Calculated properties

Si [Fd-3m], Ru on Si's site at the Frank partial of interstitial type, Burgers vector 1/3⟨111⟩, line along ⟨110⟩, fault plane (111), core structure: 5/7 ring, with every atom fourfold, one defect per 15.4 Å of line by r2SCAN meta-GGA (remark: this method missed its lab check) → dislocation binding energy of the defect with charge 0, positive if attractive 0.99 eV